Relaxed structures from a DFT study of Sc on W's site at the ⟨100⟩ edge dislocation in W (Im-3m)

They can include metastable forms and reference structures, such as a clean host or a free molecule. Learned potentials proposed many of the starting structures, and made any amorphous part.

The defect in the dipole's cell (ScW587), relaxed in PBEsol with the first 384 atoms held:
588
Lattice="33.445 0 0 0.0809 31.2054 2.2307 0 0 8.9226" pbc="T T T"
W 2.45 0.112 2.232
W 15.821 0.064 2.232
W 5.795 0.27 2.232
W 12.425 0.322 2.232
W 9.115 0.389 2.233
W 30.802 2.045 2.232
W 17.658 2.068 2.232
W 0.664 2.185 2.232
W 3.999 2.333 2.232
W 14.274 2.309 2.232
W 7.396 2.539 2.232
W 10.779 2.627 2.232
W 22.636 4.068 2.231
W 25.859 4.076 2.231
W 19.402 4.161 2.232
W 29.096 4.163 2.231
W 16.137 4.323 2.232
W 32.348 4.284 2.231
W 2.171 4.414 2.232
W 12.809 4.541 2.233
W 5.481 4.56 2.232
W 8.957 4.834 2.232
W 21.084 6.326 2.231
W 24.266 6.288 2.231
W 27.449 6.329 2.231
W 17.896 6.437 2.232
W 30.641 6.422 2.231
W 0.392 6.541 2.232
W 14.69 6.59 2.232
W 3.595 6.667 2.232
W 11.393 6.681 2.233
W 6.807 6.814 2.232
W 22.718 8.534 2.231
W 25.854 8.534 2.232
W 19.59 8.608 2.232
W 28.993 8.598 2.231
W 16.487 8.743 2.232
W 32.126 8.707 2.232
W 1.792 8.837 2.232
W 13.454 8.913 2.232
W 4.85 8.987 2.232
W 7.802 9.185 2.233
W 10.563 9.183 2.232
W 21.205 10.814 2.231
W 24.3 10.77 2.231
W 27.401 10.803 2.231
W 18.135 10.932 2.232
W 30.495 10.9 2.231
W 0.12 11.032 2.232
W 15.109 11.109 2.232
W 3.159 11.185 2.232
W 12.132 11.34 2.232
W 6.156 11.366 2.233
W 9.147 11.52 2.232
W 22.769 13.034 2.231
W 25.846 13.027 2.231
W 19.71 13.134 2.232
W 28.918 13.105 2.231
W 31.969 13.237 2.232
W 16.683 13.304 2.232
W 1.557 13.392 2.232
W 13.679 13.516 2.232
W 4.576 13.559 2.232
W 7.603 13.698 2.233
W 10.657 13.694 2.232
W 33.437 15.603 2.232
W 15.21 15.702 2.232
W 3.022 15.76 2.233
W 6.063 15.893 2.233
W 9.124 15.944 2.233
W 12.184 15.875 2.233
W 1.46 17.969 2.232
W 4.512 18.101 2.233
W 13.72 18.072 2.232
W 7.584 18.179 2.233
W 10.661 18.172 2.233
W 2.935 20.306 2.233
W 6.028 20.403 2.233
W 9.13 20.437 2.233
W 12.224 20.392 2.233
W 4.436 22.608 2.233
W 7.576 22.673 2.232
W 10.712 22.672 2.233
W 2.789 24.784 2.233
W 5.981 24.877 2.233
W 9.164 24.918 2.233
W 12.345 24.88 2.233
W 4.334 27.044 2.233
W 7.571 27.131 2.233
W 10.794 27.138 2.233
W 2.628 29.161 2.232
W 5.926 29.295 2.233
W 12.462 29.318 2.232
W 9.198 29.371 2.233
W 0.782 0.036 4.463
W 4.119 0.189 4.463
W 14.101 0.205 4.463
W 7.46 0.346 4.463
W 10.766 0.388 4.463
W 32.454 2.115 4.462
W 15.971 2.182 4.463
W 2.324 2.257 4.463
W 5.684 2.424 4.463
W 12.457 2.529 4.462
W 9.075 2.605 4.463
W 21.022 4.102 4.462
W 24.245 4.059 4.462
W 27.475 4.113 4.462
W 17.77 4.238 4.462
W 30.719 4.221 4.462
W 0.532 4.348 4.462
W 14.488 4.428 4.463
W 3.808 4.481 4.462
W 7.179 4.674 4.463
W 10.594 4.912 4.462
W 22.674 6.297 4.462
W 25.855 6.3 4.462
W 19.489 6.374 4.462
W 29.042 6.37 4.462
W 16.29 6.512 4.463
W 32.237 6.48 4.462
W 1.988 6.603 4.462
W 5.187 6.731 4.463
W 13.061 6.655 4.463
W 8.479 6.904 4.462
W 24.284 8.525 4.462
W 21.151 8.563 4.462
W 27.423 8.559 4.462
W 30.56 8.65 4.462
W 18.032 8.67 4.462
W 0.24 8.77 4.463
W 14.951 8.826 4.463
W 3.329 8.908 4.463
W 11.968 9.009 4.462
W 6.335 9.067 4.464
W 9.197 9.36 4.463
W 22.75 10.782 4.462
W 25.85 10.777 4.462
W 28.95 10.845 4.462
W 19.666 10.865 4.462
W 16.614 11.014 4.463
W 32.033 10.962 4.462
W 1.644 11.107 4.463
W 13.614 11.212 4.463
W 4.661 11.273 4.463
W 7.637 11.475 4.463
W 10.658 11.481 4.463
W 24.307 13.019 4.462
W 21.236 13.073 4.462
W 27.384 13.057 4.462
W 18.192 13.211 4.462
W 30.446 13.166 4.462
W 0.043 13.313 4.463
W 15.179 13.408 4.463
W 3.068 13.475 4.463
W 6.085 13.639 4.463
W 12.176 13.619 4.463
W 9.13 13.722 4.463
W 31.923 15.524 4.463
W 16.715 15.603 4.463
W 1.507 15.683 4.463
W 4.54 15.831 4.463
W 13.7 15.797 4.463
W 7.59 15.933 4.464
W 10.656 15.926 4.463
W 33.387 17.894 4.463
W 2.984 18.04 4.463
W 15.238 17.995 4.463
W 12.194 18.133 4.463
W 6.046 18.15 4.464
W 9.123 18.187 4.464
W 1.396 20.244 4.463
W 13.764 20.341 4.463
W 4.48 20.361 4.463
W 7.579 20.429 4.463
W 10.68 20.424 4.464
W 2.869 22.557 4.463
W 6.007 22.647 4.463
W 12.279 22.643 4.463
W 9.146 22.681 4.463
W 4.387 24.836 4.464
W 7.574 24.906 4.463
W 10.756 24.91 4.463
W 2.711 26.986 4.463
W 5.955 27.093 4.463
W 9.185 27.148 4.463
W 12.408 27.104 4.463
W 0.975 29.091 4.463
W 4.28 29.231 4.463
W 14.113 29.237 4.463
W 7.566 29.345 4.463
W 10.829 29.363 4.463
W 2.45 0.112 6.693
W 15.821 0.064 6.694
W 5.795 0.27 6.694
W 12.425 0.322 6.694
W 9.115 0.389 6.694
W 30.802 2.045 6.693
W 17.658 2.068 6.693
W 0.664 2.185 6.693
W 3.999 2.333 6.693
W 14.274 2.309 6.694
W 7.396 2.539 6.694
W 10.779 2.627 6.694
W 22.636 4.068 6.693
W 25.859 4.076 6.693
W 19.402 4.161 6.693
W 29.096 4.163 6.693
W 16.137 4.323 6.693
W 32.348 4.284 6.693
W 2.171 4.414 6.693
W 12.809 4.541 6.694
W 5.481 4.56 6.694
W 8.957 4.834 6.694
W 21.084 6.326 6.693
W 24.266 6.288 6.693
W 27.449 6.329 6.693
W 17.896 6.437 6.693
W 30.641 6.422 6.693
W 0.392 6.541 6.693
W 14.69 6.59 6.693
W 3.595 6.667 6.693
W 11.393 6.681 6.694
W 6.807 6.814 6.693
W 22.718 8.534 6.693
W 25.854 8.534 6.693
W 19.59 8.608 6.693
W 28.993 8.598 6.693
W 16.487 8.743 6.693
W 32.126 8.707 6.693
W 1.792 8.837 6.693
W 13.454 8.913 6.693
W 4.85 8.987 6.694
W 7.802 9.185 6.694
W 10.563 9.183 6.694
W 21.205 10.814 6.693
W 24.3 10.77 6.692
W 27.401 10.803 6.693
W 18.135 10.932 6.693
W 30.495 10.9 6.693
W 0.12 11.032 6.693
W 15.109 11.109 6.693
W 3.159 11.185 6.693
W 12.132 11.34 6.693
W 6.156 11.366 6.694
W 9.147 11.52 6.694
W 22.769 13.034 6.693
W 25.846 13.027 6.693
W 19.71 13.134 6.693
W 28.918 13.105 6.693
W 31.969 13.237 6.693
W 16.683 13.304 6.693
W 1.557 13.392 6.693
W 13.679 13.516 6.694
W 4.576 13.559 6.694
W 7.603 13.698 6.694
W 10.657 13.694 6.694
W 33.437 15.603 6.694
W 15.21 15.702 6.693
W 3.022 15.76 6.694
W 6.063 15.893 6.694
W 9.124 15.944 6.694
W 12.184 15.875 6.694
W 1.46 17.969 6.694
W 4.512 18.101 6.694
W 13.72 18.072 6.694
W 7.584 18.179 6.694
W 10.661 18.172 6.694
W 2.935 20.306 6.694
W 6.028 20.403 6.694
W 9.13 20.437 6.694
W 12.224 20.392 6.694
W 4.436 22.608 6.694
W 7.576 22.673 6.694
W 10.712 22.672 6.694
W 2.789 24.784 6.694
W 5.981 24.877 6.694
W 9.164 24.918 6.694
W 12.345 24.88 6.694
W 4.334 27.044 6.694
W 7.571 27.131 6.694
W 10.794 27.138 6.694
W 2.628 29.161 6.694
W 5.926 29.295 6.694
W 12.462 29.318 6.694
W 9.198 29.371 6.694
W 0.782 0.036 8.924
W 4.119 0.189 8.924
W 14.101 0.205 8.925
W 7.46 0.346 8.925
W 10.766 0.388 8.925
W 32.454 2.115 8.924
W 15.971 2.182 8.924
W 2.324 2.257 8.924
W 5.684 2.424 8.925
W 12.457 2.529 8.924
W 9.075 2.605 8.925
W 21.022 4.102 8.924
W 24.245 4.059 8.924
W 27.475 4.113 8.924
W 17.77 4.238 8.924
W 30.719 4.221 8.924
W 0.532 4.348 8.924
W 14.488 4.428 8.925
W 3.808 4.481 8.924
W 7.179 4.674 8.924
W 10.594 4.912 8.924
W 22.674 6.297 8.924
W 25.855 6.3 8.924
W 19.489 6.374 8.924
W 29.042 6.37 8.923
W 16.29 6.512 8.924
W 32.237 6.48 8.924
W 1.988 6.603 8.924
W 5.187 6.731 8.925
W 13.061 6.655 8.925
W 8.479 6.904 8.924
W 24.284 8.525 8.924
W 21.151 8.563 8.924
W 27.423 8.559 8.924
W 30.56 8.65 8.924
W 18.032 8.67 8.924
W 0.24 8.77 8.924
W 14.951 8.826 8.924
W 3.329 8.908 8.924
W 11.968 9.009 8.924
W 6.335 9.067 8.925
W 9.196 9.36 8.925
W 22.75 10.782 8.924
W 25.85 10.777 8.924
W 28.95 10.845 8.924
W 19.666 10.865 8.924
W 16.614 11.014 8.925
W 32.033 10.962 8.924
W 1.644 11.107 8.925
W 13.614 11.212 8.924
W 4.661 11.273 8.925
W 7.637 11.475 8.925
W 10.658 11.481 8.925
W 24.307 13.019 8.924
W 21.236 13.073 8.924
W 27.384 13.057 8.924
W 18.192 13.211 8.924
W 30.446 13.166 8.924
W 0.043 13.313 8.925
W 15.179 13.408 8.924
W 3.068 13.475 8.924
W 6.085 13.639 8.925
W 12.176 13.619 8.925
W 9.13 13.722 8.925
W 31.923 15.524 8.924
W 16.715 15.603 8.924
W 1.507 15.683 8.924
W 4.54 15.831 8.924
W 13.7 15.797 8.924
W 7.59 15.933 8.924
W 10.656 15.926 8.924
W 33.387 17.894 8.923
W 2.984 18.04 8.924
W 15.238 17.995 8.924
W 12.194 18.133 8.924
W 6.046 18.15 8.924
W 9.123 18.187 8.924
W 1.396 20.244 8.924
W 13.764 20.341 8.924
W 4.48 20.361 8.924
W 7.579 20.429 8.924
W 10.68 20.424 8.924
W 2.869 22.557 8.924
W 6.007 22.647 8.924
W 12.279 22.643 8.924
W 9.146 22.681 8.924
W 4.387 24.836 8.924
W 7.574 24.906 8.924
W 10.756 24.91 8.924
W 2.711 26.986 8.924
W 5.955 27.093 8.924
W 9.185 27.148 8.924
W 12.408 27.104 8.924
W 0.975 29.091 8.924
W 4.28 29.231 8.924
W 14.113 29.237 8.924
W 7.566 29.345 8.924
W 10.829 29.363 8.924
W 24.235 1.844 2.231
W 20.965 1.901 2.232
W 27.506 1.909 2.231
W 21.245 15.328 2.232
W 24.306 15.257 2.231
W 27.371 15.307 2.232
W 30.41 15.445 2.232
W 18.22 15.504 2.232
W 22.773 17.504 2.231
W 25.833 17.495 2.233
W 28.859 17.642 2.232
W 19.752 17.69 2.233
W 31.874 17.815 2.232
W 16.749 17.904 2.232
W 24.293 19.661 2.248
W 27.282 19.83 2.235
W 21.307 19.863 2.23
W 30.274 20.021 2.232
W 18.327 20.097 2.231
W 33.31 20.176 2.231
W 15.297 20.276 2.232
W 22.897 22.022 2.218
W 25.65 22.014 2.241
W 28.583 22.221 2.229
W 19.994 22.288 2.229
W 31.636 22.372 2.232
W 1.302 22.5 2.232
W 16.95 22.464 2.231
W 13.842 22.599 2.232
W 29.832 24.542 2.228
W 18.748 24.617 2.229
W 33.036 24.668 2.234
W 15.538 24.771 2.232
W 24.356 26.397 2.22
W 27.928 26.641 2.235
W 20.653 26.669 2.248
W 31.25 26.793 2.231
W 1.079 26.924 2.233
W 17.307 26.884 2.231
W 14.031 27.045 2.231
W 26 28.662 2.233
W 19.169 28.905 2.232
W 29.414 28.866 2.231
W 32.76 29.021 2.231
W 15.775 29.137 2.232
W 24.311 30.835 2.23
W 20.994 30.915 2.232
W 27.625 30.926 2.228
W 17.605 31.145 2.232
W 30.973 31.092 2.232
W 26.618 24.404 2.255
W 22 24.477 2.284
W 22.627 28.642 2.252
W 22.602 1.856 4.463
W 25.867 1.862 4.463
W 19.312 1.979 4.461
W 29.149 1.973 4.462
W 22.772 15.277 4.462
W 25.841 15.267 4.462
W 19.729 15.409 4.462
W 28.892 15.372 4.462
W 24.303 17.471 4.462
W 21.256 17.584 4.462
W 27.349 17.56 4.462
W 30.366 17.73 4.462
W 18.252 17.799 4.462
W 22.778 19.718 4.462
W 25.802 19.722 4.462
W 28.777 19.93 4.462
W 19.821 19.99 4.462
W 31.787 20.102 4.462
W 16.818 20.193 4.462
W 24.239 21.838 4.462
W 27.097 22.127 4.462
W 21.473 22.179 4.462
W 30.097 22.301 4.462
W 18.484 22.377 4.462
W 33.186 22.439 4.463
W 15.401 22.537 4.463
W 24.901 24.317 4.464
W 20.358 24.532 4.462
W 28.212 24.473 4.462
W 31.427 24.605 4.463
W 1.187 24.728 4.463
W 17.145 24.695 4.462
W 13.943 24.834 4.463
W 22.724 26.373 4.462
W 26.192 26.547 4.463
W 29.599 26.722 4.463
W 18.965 26.782 4.462
W 32.89 26.86 4.463
W 15.667 26.969 4.463
W 24.326 28.627 4.462
W 20.944 28.727 4.463
W 27.725 28.778 4.462
W 31.094 28.946 4.462
W 17.464 29.026 4.462
W 22.656 30.855 4.462
W 25.966 30.864 4.462
W 19.317 31.017 4.462
W 29.303 31.012 4.463
W 32.643 31.168 4.462
W 22.001 24.477 6.639
W 24.236 1.844 6.693
W 20.965 1.903 6.693
W 27.505 1.91 6.693
W 21.245 15.328 6.692
W 24.307 15.257 6.693
W 27.371 15.307 6.692
W 30.41 15.445 6.693
W 18.22 15.504 6.694
W 22.773 17.504 6.693
W 25.833 17.495 6.69
W 28.859 17.642 6.692
W 19.752 17.69 6.691
W 31.874 17.815 6.693
W 16.748 17.904 6.694
W 24.293 19.66 6.676
W 27.282 19.83 6.689
W 21.307 19.863 6.694
W 30.274 20.021 6.693
W 18.327 20.097 6.693
W 33.31 20.176 6.694
W 15.297 20.276 6.694
W 22.897 22.022 6.706
W 25.65 22.014 6.682
W 28.583 22.221 6.696
W 19.994 22.288 6.696
W 31.636 22.372 6.694
W 1.303 22.501 6.693
W 16.95 22.464 6.694
W 13.842 22.599 6.694
W 26.619 24.404 6.671
W 29.832 24.542 6.697
W 18.748 24.617 6.696
W 33.036 24.668 6.692
W 15.538 24.771 6.694
W 24.356 26.398 6.704
W 27.929 26.64 6.689
W 20.653 26.668 6.676
W 31.25 26.793 6.694
W 1.079 26.924 6.693
W 17.308 26.884 6.694
W 14.031 27.045 6.694
W 22.627 28.641 6.672
W 26 28.663 6.691
W 19.168 28.905 6.693
W 29.414 28.866 6.694
W 32.76 29.021 6.694
W 15.775 29.137 6.694
W 24.311 30.835 6.694
W 20.994 30.915 6.692
W 27.626 30.926 6.697
W 17.605 31.145 6.693
W 30.973 31.091 6.693
W 22.601 1.856 8.922
W 25.867 1.862 8.922
W 19.312 1.979 8.925
W 29.149 1.972 8.924
W 22.772 15.273 8.923
W 25.842 15.264 8.923
W 19.729 15.407 8.923
W 28.893 15.37 8.923
W 24.302 17.467 8.923
W 21.252 17.577 8.923
W 27.354 17.55 8.923
W 30.365 17.731 8.924
W 18.252 17.8 8.924
W 22.775 19.701 8.923
W 25.816 19.684 8.923
W 28.77 19.936 8.923
W 19.826 19.995 8.923
W 31.786 20.101 8.924
W 16.82 20.195 8.924
W 24.294 21.699 8.923
W 27.084 22.147 8.923
W 21.503 22.196 8.924
W 30.097 22.298 8.924
W 18.495 22.38 8.924
W 33.187 22.439 8.924
W 15.404 22.539 8.924
Sc 24.34 24.265 8.923
W 20.398 24.54 8.924
W 28.214 24.481 8.924
W 31.43 24.605 8.924
W 1.189 24.728 8.924
W 17.154 24.698 8.924
W 13.944 24.833 8.924
W 22.49 26.514 8.924
W 26.176 26.499 8.923
W 29.605 26.722 8.924
W 18.979 26.781 8.924
W 32.891 26.858 8.924
W 15.668 26.969 8.924
W 24.31 28.615 8.924
W 20.924 28.748 8.923
W 27.697 28.748 8.923
W 31.092 28.948 8.924
W 17.468 29.025 8.924
W 22.658 30.847 8.923
W 25.963 30.856 8.924
W 19.31 31.025 8.924
W 29.299 31.009 8.924
W 32.642 31.168 8.924
